CoGa₅(BO₃)₆ in P1̄ by r2SCAN → net magnetic moment 0.0 μB/atom
Sc4GeS3 in Pnnm by r2SCAN → net magnetic moment 0.0 μB/atom
MnAlO3 in P-1 by r²SCAN+U → net magnetic moment 0.0 μB/atom
CsK₂TaSe₄ in Ama2 by r²SCAN+rVV10 → net magnetic moment 0.0 μB/atom
CsY18Au38 in Fmm2 by r2SCAN → net magnetic moment 0.0 μB/atom
CsTa₁₃GaBi₄ in P4mm by r2SCAN → net magnetic moment 0.0 μB/atom
Na₂TaAs₂ in Ibam by PBEsol (remark: the magnetic order is undecided) → net magnetic moment 0.0 μB/atom
AuCd₄ in I4/m by r²SCAN+rVV10 → net magnetic moment 0.0 μB/atom
La₃WO₇ in P2₁/m by r²SCAN+U → net magnetic moment 0.0 μB/atom
BaCo₃N₂ in P3̄m1 by r2SCAN (remark: the magnetic order is undecided) → net magnetic moment 0.0 μB/atom
AgAlP₂S₆ in C2 by r²SCAN+rVV10 → net magnetic moment 0.0 μB/atom
LiLa₂BiO₆ in P2₁/c by r2SCAN → net magnetic moment 0.0 μB/atom
magnesium chromate in C2/m by r²SCAN+rVV10 → net magnetic moment 0.0 μB/atom
Co3AlSi5 in C2/c by r2SCAN → net magnetic moment 0.0 μB/atom
BeAl₂SnN₄ in I4̄2m by r2SCAN → net magnetic moment 0.0 μB/atom
K₂Zn(N₃)N in P4/mmm by r²SCAN+rVV10 → net magnetic moment 0.0 μB/atom
GdZn₇Ni₁₁AlO₃₂ in Cm by r²SCAN+U (remark: the magnetic order is undecided) → net magnetic moment 0.1 μB/atom
Ti₄NbSbO₁₃ in P2/m by r²SCAN+U → net magnetic moment 0.0 μB/atom
Y₁₆AlSi₁₁ in P4̄ by LDA → net magnetic moment 0.0 μB/atom
NiMnO2 in R-3m by r2SCAN → net magnetic moment 0.0 μB/atom
Y₂UZrN₅H in P1 by r2SCAN → net magnetic moment 0.0 μB/atom
CuCo2O3 in Immm by r2SCAN → net magnetic moment 0.0 μB/atom
Bi₆Te₂S in P3̄m1 by r²SCAN+rVV10 → net magnetic moment 0.0 μB/atom
Sn(OH)F in P2₁2₁2₁ by r²SCAN+rVV10 → net magnetic moment 0.0 μB/atom